First-principles data

PBEsol gives Ca5MgTe5S in Cm (-0.75% biaxial strain in the (100) plane) a calculated band gap of 1.40 eV.

LDA gives MoNb3Ru2 in P4/mmm (-2% biaxial strain parallel to (001)) a calculated band gap of 0.00 eV.